Simulation summary

## glassy Si0.81Mg0.19O1.576N0.156
r²SCAN+rVV10 results
remark: a learned potential made the glass
Cahill-Pohl minimum thermal conductivity at 300 K: 1.2 W/(m K)
Cahill-Pohl minimum thermal conductivity at high temperature: 1.4 W/(m K)
longitudinal speed of sound: 6.48 km/s
transverse speed of sound: 3.82 km/s

## glassy 39.9Al2O3-50.3SiO2-9.8CaO (mol%)
r²SCAN+rVV10 results
remark: a learned potential made the glass
Cahill-Pohl minimum thermal conductivity at 300 K: 1.2 W/(m K)
Cahill-Pohl minimum thermal conductivity at high temperature: 1.4 W/(m K)
longitudinal speed of sound: 6.65 km/s
transverse speed of sound: 3.74 km/s

## glassy Ge41S59
r²SCAN+rVV10 results
remark: a learned potential made the glass; its conductivities tend to be high
Cahill-Pohl minimum thermal conductivity at 300 K: 0.41 W/(m K)
Cahill-Pohl minimum thermal conductivity at high temperature: 0.42 W/(m K)
longitudinal speed of sound: 3.07 km/s
transverse speed of sound: 1.74 km/s

## glassy 68.2SiO2-17.6La2O3-14.1CaO (mol%)
r²SCAN+rVV10 results
remark: a learned potential made the glass
Cahill-Pohl minimum thermal conductivity at 300 K: 0.90 W/(m K)
Cahill-Pohl minimum thermal conductivity at high temperature: 1.0 W/(m K)
longitudinal speed of sound: 5.04 km/s
transverse speed of sound: 2.70 km/s

## glassy 56.5Al2O3-38.7MgO-4.8Y2O3 (mol%)
r²SCAN+rVV10 results
remark: a learned potential made the glass
Cahill-Pohl minimum thermal conductivity at 300 K: 1.4 W/(m K)
Cahill-Pohl minimum thermal conductivity at high temperature: 1.8 W/(m K)
longitudinal speed of sound: 7.44 km/s
transverse speed of sound: 4.20 km/s

## amorphous Ge44Si23Se33
r²SCAN+rVV10 results
remark: a learned potential made the glass; its conductivities tend to be high
Cahill-Pohl minimum thermal conductivity at 300 K: 0.51 W/(m K)
Cahill-Pohl minimum thermal conductivity at high temperature: 0.53 W/(m K)
longitudinal speed of sound: 3.78 km/s
transverse speed of sound: 2.18 km/s

## amorphous In59Ga30Ge11 oxide
r²SCAN+rVV10 results
remark: a learned potential made the glass
Cahill-Pohl minimum thermal conductivity at 300 K: 0.93 W/(m K)
Cahill-Pohl minimum thermal conductivity at high temperature: 1.0 W/(m K)
longitudinal speed of sound: 5.05 km/s
transverse speed of sound: 2.60 km/s

## amorphous As19Ge11Se70
r²SCAN+rVV10 results
remark: a learned potential made the glass; its conductivities tend to be high
Cahill-Pohl minimum thermal conductivity at 300 K: 0.24 W/(m K)
Cahill-Pohl minimum thermal conductivity at high temperature: 0.24 W/(m K)
longitudinal speed of sound: 2.07 km/s
transverse speed of sound: 1.09 km/s

## amorphous Si84Mg16 oxynitride with 49% N
r²SCAN+rVV10 results
remark: a learned potential made the glass
Cahill-Pohl minimum thermal conductivity at 300 K: 1.4 W/(m K)
Cahill-Pohl minimum thermal conductivity at high temperature: 1.9 W/(m K)
longitudinal speed of sound: 8.08 km/s
transverse speed of sound: 4.69 km/s

## glassy 50Ta2O5-26Bi2O3-24Nb2O5 (mol%)
r²SCAN+rVV10 results
remark: a learned potential made the glass
Cahill-Pohl minimum thermal conductivity at 300 K: 0.66 W/(m K)
Cahill-Pohl minimum thermal conductivity at high temperature: 0.70 W/(m K)
longitudinal speed of sound: 3.62 km/s
transverse speed of sound: 2.00 km/s

## glassy Al0.55La0.23Mg0.22O1.249N0.094
r²SCAN+rVV10 results
remark: a learned potential made the glass
Cahill-Pohl minimum thermal conductivity at 300 K: 1.1 W/(m K)
Cahill-Pohl minimum thermal conductivity at high temperature: 1.3 W/(m K)
longitudinal speed of sound: 6.25 km/s
transverse speed of sound: 3.35 km/s

## glassy Ge13Te87
r²SCAN+rVV10 results
remark: a learned potential made the glass; its conductivities tend to be high
Cahill-Pohl minimum thermal conductivity at 300 K: 0.23 W/(m K)
Cahill-Pohl minimum thermal conductivity at high temperature: 0.23 W/(m K)
longitudinal speed of sound: 2.16 km/s
transverse speed of sound: 1.17 km/s

## glassy Ag15Si21Te56Se8
r²SCAN+rVV10 results
remark: a learned potential made the glass; its conductivities tend to be high
Cahill-Pohl minimum thermal conductivity at 300 K: 0.30 W/(m K)
Cahill-Pohl minimum thermal conductivity at high temperature: 0.31 W/(m K)
longitudinal speed of sound: 2.62 km/s
transverse speed of sound: 1.40 km/s

## glassy 65.8SiO2-18.4Y2O3-8.2K2O-7.6CaO (mol%)
r²SCAN+rVV10 results
remark: a learned potential made the glass
Cahill-Pohl minimum thermal conductivity at 300 K: 0.93 W/(m K)
Cahill-Pohl minimum thermal conductivity at high temperature: 1.0 W/(m K)
longitudinal speed of sound: 5.37 km/s
transverse speed of sound: 2.87 km/s

## glassy 81.5SiO2-18.5Na2O (mol%)
r²SCAN+rVV10 results
remark: a learned potential made the glass
Cahill-Pohl minimum thermal conductivity at 300 K: 0.96 W/(m K)
Cahill-Pohl minimum thermal conductivity at high temperature: 1.1 W/(m K)
longitudinal speed of sound: 5.23 km/s
transverse speed of sound: 3.09 km/s

## amorphous Hf64Sc28Zr8 oxynitride with 22% N
r²SCAN+rVV10 results
remark: a learned potential made the glass
Cahill-Pohl minimum thermal conductivity at 300 K: 0.97 W/(m K)
Cahill-Pohl minimum thermal conductivity at high temperature: 1.1 W/(m K)
longitudinal speed of sound: 5.22 km/s
transverse speed of sound: 2.67 km/s